Calculated properties

When Hf2SSe2Te in Pm is calculated with r²SCAN+D3(BJ), the energy of formation is -1.49 eV/atom.
When TiNiGe in Pnma, no. 62 is calculated with RPBE (remark: doubtful: it includes the strain energy of another functional's geometry), the energy of formation is -0.64 eV/atom.